Simulation summary

When pinacolborane adsorbed on amorphous SiO<sub>2</sub> surface bearing 4.1 OH groups per nm² (1.45 nm² of surface per supercell) is calculated with transition-state theory on HSE06-D3(BJ)//r2SCAN+rVV10 (remark: not checked against measurements; one patch of a glass that a learned potential made; the slab has a lower form), the Arrhenius activation energy of molecular desorption (250 °C) is 0.96 eV, the log10 of the rate constant of molecular desorption in s⁻¹ (150 °C) is 5.8, the log10 of the rate constant of molecular desorption in s⁻¹ (250 °C) is 8.0, the log10 of the rate constant of molecular desorption in s⁻¹ (350 °C) is 9.5 and the log10 of the rate constant of molecular desorption in s⁻¹ (450 °C) is 10.6.